Crystal & Space group & System & Method & Remark & Result & measured \\
\hline
Li2CuN & P3m1 & +1.5% uniaxial strain along [11-20] & DFT (PBEsol) & - & DOS near EF (about ±0.2 eV) 0.100 states/eV per atom; elastic strain energy 0.532 meV per atom; stress along the uniaxial loading direction (positive for tension) 1.373 GPa & - \\
L12 TiPt3 & Pm-3m & - & DFT (PBEsol) & - & ΔHf -0.88 eV/atom & - \\
Pb2FeTaO6 & P4/mmm & +5.4% shear strain between [110] and [001] & r2SCAN meta-GGA & not the ground state & magnetic moment 0.48 μ_B/atom & - \\
chalcopyrite BeSiN₂ & - & +2.4% uniaxial strain along [001] & DFT (PBE) & - & elastic strain energy 4.706 meV per atom; stress along the uniaxial loading direction (positive for tension) 7.688 GPa & - \\
CoAg2Cu & P2/m & - & DFT (PBEsol) & - & average of the 12 shortest interatomic distances from the Ag site 2.701 Å & - \\
Cs2IBr & Fm-3m & - & GW (G₀W₀@PBE) & - & calculated energy gap 6.21 eV & - \\
MnSb & P6₃/mmc & at 7.5 GPa & DFT-LDA & doubtful & largest atomic spin magnetic moment 1.981 μB & MnSb (NiAs type, P63/mmc) at ambient pressure: ordered moment 3.3 μB (powder, for Mn, 293 K, magnetic form factor extrapolated to zero scattering vector, neutron diffraction) \\
Pd₄GeSi & P-6 & - & DFT (PBEsol) & - & volume 14.3 A^3/atom & - \\